First-principles data

crystal, symmetry, system, functional, remark, energy of formation [eV/atom], measured
Hg3Zn2CdS3Se3, P31m, -, PET-OMAD-S (machine-learned potential), -, -0.43, -
rhombohedral CdMnS2, R3m, -, PBE, not the ground state, -0.58, -
monoclinic Sn2Si3GeN8, Pm, -, PBEsol, -, -0.43, -
monoclinic Zr3CN2, C2/m, C2/m order with 50% unlike pairs, r2SCAN, doubtful: it includes the strain energy of another functional's geometry, -1.73, -
tetragonal pentaniobium trisilicide, I4/mcm, -, rev-vdW-DF2, doubtful: it includes the strain energy of another functional's geometry, -0.67, formation enthalpy -486 kJ/mol (298 K)
orthorhombic Pt3Pd, Cmmm, -, PBEsol, -, -0.03, -
monoclinic BaSrCd4Si4, Cm, -, PBEsol, -, -0.20, -
rhombohedral Fe4CuNi2, R-3m, -, AM05, doubtful: it includes the strain energy of another functional's geometry, 0.16, -
tetragonal Ba2SbF, P4/mmm, -, RPBE, -, -2.19, -
orthorhombic Ge2SnSe2Te, Imm2, -, PET-OMat-S (machine-learned potential), -, -0.23, -
trigonal Zr3SSe4Te, P3m1, -, r2SCAN, doubtful: it includes the strain energy of another functional's geometry, -1.50, -
rhombohedral InB4Sb5, R3m, -, revTPSS, doubtful: it includes the strain energy of another functional's geometry, 0.40, -
Ni2Te2O9, Fdd2, -, PBE+U, -, -1.04, -
tetragonal Fe5Pd2PtNi2, P4mm, -, r2SCAN, -, -0.13, -
defect chalcopyrite zinc indium telluride, -, -, PBEsol, -, -0.32, -
hexagonal InGaS3, P63/mmc, -, SevenNet-0 (machine-learned potential), -, -0.49, -
orthorhombic KScTi2O6, Pmm2, -, PBEsol, -, -3.07, -
Cd2SnGeO6, R3, -, PBEsol, doubtful: it includes the strain energy of another functional's geometry, -1.45, -
In3GaP4, Pm, -, MACE-MPA-0+D3(BJ) (machine-learned potential), -, -0.22, -
orthorhombic SSnO4, Cmmm, -, PBEsol, -, -0.89, SSnO4 (Pnma): formation enthalpy -887 kJ/mol
monoclinic ordered Sc0.5In0.5N, Cm, -, PET-MAD-S 1.6+D3(BJ) (machine-learned potential), -, -1.15, -
tetragonal SrAl2NbO6, I-42m, -, AM05, doubtful: it includes the strain energy of another functional's geometry, -2.68, -
trigonal Ti2Pt3Se10, P-3m1, -, r2SCAN, doubtful: it includes the strain energy of another functional's geometry, -0.76, -
orthorhombic diphosphorus pentaselenide, Fdd2, -, MS2, doubtful: it includes the strain energy of another functional's geometry, 0.14, -